Simulation summary

Calculations on V4Rh4Co (space group I4/mmm) with optB88-vdW (remark: doubtful: it includes the strain energy of another functional's geometry) yield a ΔHf of -0.29 eV/atom.

Calculations on the perovskite manganese(II) titanate(100) surface (t_film = 10.6 Å) with rigid-ion Morse (force field) (remark: not the ground state) yield an E_surf of 1.69 J m⁻².

Calculations on the V(Co)× defect (site 1 of 5) in Co7Ni5 (space group Pmm2, #25) (in the nickel-rich limit, using a cell of 36 atoms) with PBEsol yield an energy of formation of 1.89 eV.

Calculations on Ti3Mo2Al (space group P4/mmm) with PBEsol (remark: without LO-TO splitting) yield a highest optical phonon frequency at Γ of 317 cm^-1.

Calculations on Zr2VCoCu2 (space group C2/m, #12) with PET-OMat-S (machine-learned potential) yield a shear modulus (VRH average) of 48.99 GPa, a polycrystalline Young's modulus (Hill) of 130.6 GPa, a frequency of the highest optical mode at Γ in the computed cell of 293.1 cm^-1, a mixing energy relative to Zr2VCo3 and Zr2VCu3 in the R-3m structure of 24.04 meV/atom, a polycrystalline Poisson's ratio ν (Hill average) of 0.333 and a longitudinal sound speed in the polycrystalline material of 5.045 km/s.

With PET-OMAD-S (machine-learned potential), we obtain for the Rh2PtIn(100) surface (space group I4/mmm, #139) (t_film = 4.0 Å) an E_surf of 1.70 J m⁻².

With r²SCAN, we obtain for the MgGa(11-20) surface (space group P-6m2, #187) (t_film = 7.9 Å) a mean NN distance of 2.722 Å, an extent of the slab's atomic coordinates along the surface normal of 5.993 Å and a shortest interatomic contact of 2.619 Å.

With r²SCAN, we obtain for the Ca(i)× defect in Ca2Au3InGa4 (space group P-4m2, #115) (30-atom cell, μi = μi(pure element)) (remark: doubtful) an energy of formation of 1.36 eV.

Calculations on Pd substituting for In in D019 Ti3In (space group P63/mmc) (1 in 6) with LDA yield an electronic DOS in a window of about ±0.4 eV centered on the Fermi energy of 1.391 states/eV per atom.

With DD-RSH-CAM, we obtain for ordered Mg0.25Cd0.75Se (space group P3m1, #156) a computed largest gap near EF of 2.426 eV and a computed HOMO-LUMO energy gap ΔEHL of 2.426 eV.

With PBEsol, we obtain for a neutral Fe vacancy (site 1 of 4) in Fe4Co3PtNi2 (space group Amm2) (50-atom cell, from the pure elements) an energy of formation of 2.07 eV.

With optB88-vdW, we obtain for a sheet of Sr2TeBr2 (space group R-3m, #166) (3-layer slab) an ionization energy of 6.04 eV.